First-principles data

PdIBr (P2₁/c) by a calculation of effective masses (r2SCAN on HSE06+D3's structure, without spin-orbit coupling) => heavier of the conduction- and valence-band density-of-states masses with the r²SCAN functional 4.92 m0